DFT results

- Ru(CO)5* + O* -> Ru(CO)4* + CO2* on Ru (0001): optB88-vdW//rev-vdW-DF2 (remark: this method puts whole depositions too far uphill; a ligand is bound by another atom than usual) surface reaction energy ΔE, each adsorbate in its own cell 1.26 eV
- amorphous InGaZnO4 with a low mass density of 5.53 g cm⁻³, O atom (of those within 4 Å) whose 1s level changes most at an O vacancy (charge +2): LAK with a full core hole on r2SCAN geometries (remark: such values missed their lab check; a learned potential made the glass; some sites include a lasting rearrangement of the glass) standard deviation (1σ) of the O K-edge absorption centroid shift over 33 sites 0.21 eV, O K-edge absorption centroid shift relative to the same atom without the defect, averaged over the 3 sites coordinated by 1 Ga and 3 Zn -0.33 eV, O K-edge absorption centroid shift relative to the same atom without the defect, averaged over the 5 sites coordinated by 2 In and 1 Ga 0.02 eV, mean O K-edge center-of-mass shift with respect to the defect-free structure at the same site, 3 sites bonded to 2 In, 1 Ga and 1 Zn -0.20 eV, mean O K-edge center-of-mass shift with respect to the defect-free structure at the same site, 4 sites bonded to 1 In, 1 Ga and 1 Zn -0.21 eV, mean O K-edge center-of-mass shift with respect to the defect-free structure at the same site, 4 sites bonded to 1 In, 1 Ga and 2 Zn -0.17 eV
- CoSi2, (597) face, CaF2 type, unreconstructed, vicinal of (111), intact Si-Co-Si terrace layer, 3rd lowest-energy edge (PBEsol, midpoint μ), min. CN = 4 at Co, ΔN_Si = −1 per period vs. bulk + terraces: RPBE on rescaled PBEsol geometries (remark: not checked against measurements) surface energy per unit area (chemical potentials midway between the pure elements' limits) 1.61 J/m2
- bare Cu(111), Cl atom (in Cl4Ta; bonded to Ta) of the adsorbed product of the step TaCl5 → TaCl4* + Cl*, coverage 1.14 per nm²: PBEsol ΔSCF on r2SCAN+rVV10 geometries (remark: its lab check passed, but had no case like this; the product may have lower forms) Cl 2p3/2 BE (vs. EF, one-point calibration to experiment) 198.69 eV